Within r²SCAN, rhodium palladium hydride (Rh2PdH2) (I4/mmm, tetragonal) is found to have a mass per unit volume of 10.94 g/cc, an energy above the convex hull of competing phases of 104 meV/atom, a cohesive energy per atom of 3.88 eV atom⁻¹ and an electronic DOS g(EF) of 0.73 per eV per atom.
Within r²SCAN, LaLiOTe (P4/nmm, tetragonal) is found to have a mass per unit volume of 5.54 g/cc, an energy above the convex hull of competing phases of 0 meV/atom and a cohesive energy per atom of 5.17 eV atom⁻¹.
Li3PO2S2 (Pc) was studied in r2SCAN+rVV10, where its mass per unit volume equals 2.23 g/cc and its cohesive energy per atom equals 4.33 eV atom⁻¹.
potassium indium telluride (KInTe2) (I4/mcm, tetragonal) was studied in r²SCAN, where its mass per unit volume equals 4.82 g/cc, its energy above the convex hull of competing phases equals -80 meV/atom and its cohesive energy per atom equals 2.84 eV atom⁻¹.
BeRb2SiO4 (Cmc21, orthorhombic) was studied in r²SCAN, where its mass per unit volume equals 3.83 g/cc, its energy above the convex hull of competing phases equals -14 meV/atom and its cohesive energy per atom equals 5.30 eV atom⁻¹.
Within r²SCAN, Sr2OCN2 (R-3m, rhombohedral) is found to have a mass per unit volume of 3.79 g/cc, an energy above the convex hull of competing phases of 27 meV/atom and a cohesive energy per atom of 5.56 eV atom⁻¹.
Within r2SCAN+rVV10, cubic PbCsBr3 is found to have a mass per unit volume of 4.73 g/cc, an energy above the convex hull of competing phases of 36 meV/atom and a cohesive energy per atom of 3.12 eV atom⁻¹. Measurements on PbCsBr3 (orthorhombic, Pnma) find a density of 4.87 g/cm³ (300 K).
sodium tin arsenide (NaSn2As3) (P-3m1, trigonal) was studied in r²SCAN, where its mass per unit volume equals 5.54 g/cc, its energy above the convex hull of competing phases equals 100 meV/atom, its cohesive energy per atom equals 2.86 eV atom⁻¹ and its electronic DOS g(EF) equals 0.53 per eV per atom.
Nb2Pt3Sn2Sb (Imm2) was studied in r²SCAN, where its mass per unit volume equals 10.42 g/cc, its cohesive energy per atom equals 5.39 eV atom⁻¹ and its electronic DOS g(EF) equals 0.53 per eV per atom.
intermetallic La2ScRu (Pnma, orthorhombic) was studied in PBEsol, where its mass per unit volume equals 6.75 g/cc and its electronic DOS g(EF) equals 0.96 per eV per atom.
Within r²SCAN, scandium rhodium phosphide (ScRhP) (P-62m, hexagonal) is found to have a mass per unit volume of 6.58 g/cc, an energy above the convex hull of competing phases of 7 meV/atom, a cohesive energy per atom of 5.67 eV atom⁻¹ and an electronic DOS g(EF) of 0.63 per eV per atom.
Na2AlGe (P4/nmm) was studied in r²SCAN, where its mass per unit volume equals 2.41 g/cc, its energy above the convex hull of competing phases equals 28 meV/atom, its cohesive energy per atom equals 2.57 eV atom⁻¹ and its electronic DOS g(EF) equals 0.16 per eV per atom.
SCl2 (P-421m, tetragonal) was studied in r2SCAN+rVV10, where its mass per unit volume equals 2.06 g/cc and its cohesive energy per atom equals 2.10 eV atom⁻¹.
zirconium tin boride (Zr2SnB2) (P-6m2, hexagonal) was studied in PBEsol, where its mass per unit volume equals 7.25 g/cc and its electronic DOS g(EF) equals 0.22 per eV per atom.
Within r²SCAN, Ti5Te4 (I4/m) is found to have a mass per unit volume of 6.38 g/cc and an electronic DOS g(EF) of 0.66 per eV per atom.
silver cadmium scandium iodide (AgCdScI6) (P1, triclinic) was studied in r2SCAN+rVV10, where its mass per unit volume equals 5.25 g/cc, its energy above the convex hull of competing phases equals 27 meV/atom and its cohesive energy per atom equals 2.84 eV atom⁻¹.
Within r²SCAN, lithium beryllium oxide (Li2BeO2) (Pbcn, orthorhombic) is found to have a mass per unit volume of 2.39 g/cc, an energy above the convex hull of competing phases of 28 meV/atom and a cohesive energy per atom of 4.89 eV atom⁻¹.
Within r²SCAN, intermetallic Rh5CdZnIn37 (P4, tetragonal) is found to have a mass per unit volume of 7.67 g/cc, an energy above the convex hull of competing phases of 23 meV/atom, a cohesive energy per atom of 2.85 eV atom⁻¹ and an electronic DOS g(EF) of 0.38 per eV per atom.
Within rev-vdW-DF2, Y(OH)2Br (P21/m) is found to have a mass per unit volume of 4.43 g/cc and an energy above the convex hull of competing phases of -35 meV/atom.
intermetallic MgHgZn (P63/mmc, hexagonal) was studied in r²SCAN, where its mass per unit volume equals 8.49 g/cc, its cohesive energy per atom equals 1.33 eV atom⁻¹ and its electronic DOS g(EF) equals 0.258 per eV per atom.
zirconium aluminum carbide (ZrAl4C4) (P-3m1, trigonal) was studied in r2SCAN+rVV10, where its mass per unit volume equals 3.88 g/cc, its energy above the convex hull of competing phases equals 20 meV/atom, its cohesive energy per atom equals 6.16 eV atom⁻¹ and its electronic DOS g(EF) equals 0.08 per eV per atom.
Within r²SCAN, Tc6RuRh (P3m1) is found to have a mass per unit volume of 11.71 g/cc, a cohesive energy per atom of 6.22 eV atom⁻¹ and an electronic DOS g(EF) of 0.838 per eV per atom.
ScHBr (R-3m, rhombohedral) was studied in r2SCAN+rVV10, where its mass per unit volume equals 4.09 g/cc, its energy above the convex hull of competing phases equals -63 meV/atom, its cohesive energy per atom equals 4.02 eV atom⁻¹ and its electronic DOS g(EF) equals 0.16 per eV per atom.
Within r2SCAN+rVV10, ordered Hg0.25Zn0.75O (C2/c, monoclinic) is found to have a mass per unit volume of 7.27 g/cc, an energy above the convex hull of competing phases of 39 meV/atom and a cohesive energy per atom of 3.47 eV atom⁻¹.